DFT results

1. CrIrTe (space group Cmcm, #63): r2SCAN+D3(BJ) d_max from Te to its first coordination shell 2.759 angstrom
2. In2Al3N5 (space group I-4m2): HSE06 theoretical minimum vertical band gap 2.251 eV